Computed values

ordered In₀.₂₅Al₀.₇₅As (#215), Pt(In) center, atomically ordered alloy by r²SCAN (remark: this charge state isn't settled) -> closest platinum–arsenic distance, charge state +1 2.44 Å, off-center displacement of Pt (charge state +1) 0.13 Å, closest platinum–arsenic distance, charge state 0 2.48 Å, off-center displacement of Pt (charge state 0) 0.01 Å, closest platinum–arsenic distance, charge state -1 2.45 Å, off-center displacement of Pt (charge state -1) 0.18 Å